Simulation summary

Crystal	Symmetry	Functional	Result
NaGaSn2Cl6	R3	r2SCAN+rVV10	formation energy -1.27 eV atom⁻¹
hafnium aluminum carbide (Hf₄AlC₂)	Cmcm, no. 63	r2SCAN	CIE L* 71; a* coordinate in CIELAB color space 2; color parameter b* -1; chroma (C*ab) 3
Ti5InSb2	I4/mcm	r2SCAN	Bader partial charge averaged over Ti sites 0.94 e; Bader partial charge averaged over In sites -1.27 e; Bader partial charge averaged over Sb sites -1.72 e
Zn₇Sb₂O₁₂	C2/c, no. 15	r2SCAN	E(VB) − E(VB−1) 0.00 eV
Ca₂N₂I	C2/c, no. 15	r2SCAN	closest N–N contact distance 1.33 angstrom; closest Ca–N contact distance 2.24 angstrom; closest Ca–I contact distance 3.25 angstrom
IrAl₃ intermetallic	Cmcm, no. 63	r2SCAN	5d orbital population per Ir atom (occupied states) 8.2; occupied Ir 5d band center relative to the Fermi level -3.91 eV; 3p orbital population per Al atom (occupied states) 2.1; occupied Al 3p band center relative to the Fermi level -4.68 eV
yttrium scandium sulfide (Y₃Sc₅S₈)	R3̄m, no. 166	r2SCAN	closest Sc–S contact distance 2.61 angstrom; closest Y–S contact distance 2.73 angstrom
BaSr2Al2As4	C2/m	r2SCAN+rVV10	B/G ratio 1.63; longitudinal speed of sound 3.83 km s⁻¹; transverse sound velocity 2.22 km s⁻¹; average speed of sound 2.47 km s⁻¹; Debye temp. 239 K; minimum lattice contribution to the thermal conductivity 0.49 W/(m K)